DFT results

Calculations on the reaction Si2H6(g) → Si2H5* + H* (dissociative adsorption) at the two atoms of the upper terrace's last dimer (bare Si and bare Si) on Si(001)-(2×1) with SB steps having rebonded edges and H passivation away from the reaction site (periodic surface cell, 4.73 nm²) with transition-state theory on rev-vdW-DF2//r2SCAN+rVV10 (remark: r2SCAN+rVV10 missed its lab check on barriers; a bare dimer is flat rather than buckled in some state) yield a log10 of the rate of crossing the barrier in s⁻¹ (from the gas at 1 Torr, per free site, 400 °C) of 2.5, a log10 of the rate of crossing the barrier in s⁻¹ (from the gas at 1 Torr, per free site, 600 °C) of 2.3, a log10 of the rate of crossing the barrier in s⁻¹ (from the gas at 1 Torr, per free site, 800 °C) of 2.2, a log10 of the rate of crossing the barrier in s⁻¹ (from the gas at 1 Torr, per free site, 1000 °C) of 2.2, a log10 of the rate constant of crossing the barrier in s⁻¹ (from the adsorbed state, 400 °C) of 9.9 and a log10 of the rate constant of crossing the barrier in s⁻¹ (from the adsorbed state, 600 °C) of 10.2.
Calculations on the reaction O-Si(nPr)Cl2* + H2O → O-Si(nPr)Cl(OH)* + HCl (co-reactant's ligand exchange; following O-H* + Si(nPr)Cl3 → O-Si(nPr)Cl2* + HCl; the grafted Si is bonded to one O of the surface) on amorphous SiO₂ with an areal OH density of 4.1 groups/nm² (periodic surface cell, 1.45 nm²) with transition-state theory on HSE06-D3(BJ)//r2SCAN+rVV10 (remark: r2SCAN+rVV10 missed its lab check on barriers; a lower path may exist; one patch of a glass that a learned potential made) yield a log10 of the rate of crossing the barrier in s⁻¹ (from the gas at 1 Torr, per free site, 100 °C) of -4.4, a log10 of the rate of crossing the barrier in s⁻¹ (from the gas at 1 Torr, per free site, 200 °C) of -3.2, a log10 of the rate of crossing the barrier in s⁻¹ (from the gas at 1 Torr, per free site, 300 °C) of -2.4, a log10 of the rate of crossing the barrier in s⁻¹ (from the gas at 1 Torr, per free site, 400 °C) of -1.9, a log10 of the rate constant of crossing the barrier in s⁻¹ (from the adsorbed state, 100 °C) of 0.1 and a log10 of the rate constant of crossing the barrier in s⁻¹ (from the adsorbed state, 200 °C) of 2.5.